Simulation summary

compound	symmetry	method	remark	excess enthalpy over a mechanical mixture of P422 ZrVTe8 and P422 ZrVS8 [meV atom⁻¹]
ZrVTeS7	P1	TPSS	doubtful: it includes the strain energy of another functional's geometry	14.38